Formula	Space group	System	Method	Remark	Result
WAl₁₂	Im3̄, cubic	La_W center, site fraction 1/4	GGA-PBEsol	-	energy of substitution 3.38 eV
PdNi₂Sn₄	R3̄m, rhombohedral	(101̄1)-oriented surface, t_film = 10.6 Å	AM05	doubtful: it includes the strain energy of another functional's geometry	specific surface energy 1.07 J/m²
Ag₃NbS₂Se₂	Cmm2, orthorhombic	Sb_Nb center, site fraction 1/4	r²SCAN	-	a-axis lattice constant 8.551 Å; b lattice parameter 9.006 Å; lattice constant c 6.207 Å; average nearest-neighbor distance at the 4-coordinate dopant site 2.425 Å; atomic volume change ΔΩ/Ω0 4.594 %
YAgS₂	C2, monoclinic	(100)-oriented surface, t_film = 16.6 Å	r2SCAN+D3(BJ)-ATM	-	calculated minimum direct band gap 1.798 eV